triclinic GaAl2Zn3Au3Ti3 [P-1] / DFT-PBEsol / bulk modulus: 135 GPa
CrRh2 [Cmcm] / MACE-MPA-0 (machine-learned potential) / bulk modulus: 230 GPa
hexagonal hafnium rhodium arsenide (HfRhAs) [P-62m] / PET-MAD-S 1.6 (machine-learned potential) / bulk modulus: 170 GPa
orthorhombic intermetallic MnPt5Ni6 [Cmmm] / PET-OMat-S (machine-learned potential) / bulk modulus: 163 GPa
triclinic SnRbTe2S [P-1] / PET-MAD-S 1.6 (machine-learned potential) / bulk modulus: 12 GPa
hexagonal intermetallic MnNi5 [P-62m] / PET-OMat-S (machine-learned potential) / bulk modulus: 108 GPa
monoclinic calcium vanadium oxide (Ca2V2O7) [C2/m] / DFT-r2SCAN / bulk modulus: 79 GPa
orthorhombic ordered BaS0.5Te0.5 [Pmmn] / DFT-PBEsol / bulk modulus: 38 GPa